Computed values

trigonal SrLa2Se3 [P-3m1, #164]
functional: DFT-HSE06
density of states within about 0.2 eV of the Fermi level: 0.268 states/eV per atom
shear modulus (Hill average): 33.09 GPa
Young's modulus (Hill average): 84.03 GPa
elastic constant C11: 102.2 GPa
elastic constant C12: 36.51 GPa
elastic constant C13: 44.40 GPa